{"formula": "Sc2Ti2BiSb", "sg": "I4mm", "case": "neutral Sb-on-Ti antisite, 30-atom cell, from the pure elements", "xc": "WC", "remark": "doubtful: it includes the strain energy of another functional's geometry", "energy of formation [eV]": 0.50}
{"formula": "monoclinic Ti6RuCu5", "sg": "Cm", "case": "neutral hydrogen in an interstitial position, supercell size: 36 atoms, reference: pure elements", "xc": "r²SCAN", "energy of formation [eV]": -0.75}
{"formula": "tetragonal Cu3BiS4", "sg": "I-42m", "case": "neutral missing bismuth atom, supercell size: 32 atoms, reference: pure elements", "xc": "AM05", "remark": "doubtful: it includes the strain energy of another functional's geometry", "energy of formation [eV]": 2.84}
{"formula": "hexagonal Sc4SnC2Se", "sg": "P-6m2", "case": "neutral missing scandium atom (site 2 of 2), supercell size: 32 atoms, reference: pure elements", "xc": "HSE06", "remark": "doubtful: it includes the strain energy of another functional's geometry", "energy of formation [eV]": 6.32}
{"formula": "trigonal Hf2Zr2SSe7", "sg": "P3m1", "case": "neutral missing selenium atom (site 5 of 7), supercell size: 48 atoms, reference: pure elements", "xc": "HSE06+D3(BJ)", "remark": "doubtful: it includes the strain energy of another functional's geometry", "energy of formation [eV]": 4.62}
{"formula": "tetragonal PdNi2S4", "sg": "I41/amd", "case": "neutral nickel-on-palladium antisite, supercell size: 28 atoms, reference: pure elements", "xc": "LDA", "remark": "doubtful: it includes the strain energy of another functional's geometry", "energy of formation [eV]": -0.02}
{"formula": "monoclinic K2YSbS4", "sg": "P2/m", "case": "neutral yttrium-on-antimony antisite, supercell size: 32 atoms, reference: pure elements", "xc": "r²SCAN", "energy of formation [eV]": -5.63}
{"formula": "orthorhombic LuScHfO5", "sg": "Cmc21", "case": "neutral hafnium-on-scandium antisite, supercell size: 32 atoms, reference: pure elements", "xc": "optPBE-vdW", "remark": "doubtful: it includes the strain energy of another functional's geometry", "energy of formation [eV]": 2.24}